Computed values

α-Al2O3 (R-3c), Ca on Al's site next to Cl on O's site, charge +2, spin 1, about C1 symmetry, nucleus: Al with 6 O at 1.80 to 2.11 Å, 5.9 Å from the atom with the most spin by PBEsol on HSE06 geometries (remark: the sign means little, as η is near 1) => quadrupole coupling eQVzz/h of ²⁷Al -6.22 MHz
wurtzite AlN (P63mc, hexagonal), complex formed by a sulfur dopant on a nitrogen site and a hafnium dopant on an aluminum site, charge 0, spin 1, about C3v symmetry, nucleus: Al with 4 N at 1.89 to 1.93 Å, 4.39 Å from the atom with the most spin by HSE06 hybrid DFT => quadrupole coupling eQVzz/h of ²⁷Al 4.29 MHz, field-gradient asymmetry η 0.00, net spin on the atom (in its Voronoi cell) 0.009 electrons, net d spin on the atom (in its PAW sphere) 0.002 electrons